Calculated properties

We ran HSE on Bi substituting for Mn in MnAl (space group Pm-3m) (1 in 16) (remark: doubtful) and found that its total magnetization of the cell is 53.95 Bohr magnetons.